With r²SCAN, we obtain for RbBaNbO4 (space group P21/c) a formation energy of -2.9 eV per atom. With r²SCAN, we obtain for SrTiNb2N5 (space group P21/m) a formation energy of -1.3 eV per atom. Calculations on GaTiN₂ (gallium titanium nitride) (space group P3m1) with r²SCAN yield a formation energy of -1.2 eV per atom. When V2O3 (R-3c) is measured, the formation enthalpy is -1228 kJ/mol (298 K). Calculations on karelianite (vanadium trioxide) with r²SCAN yield a formation energy of -2.7 eV per atom.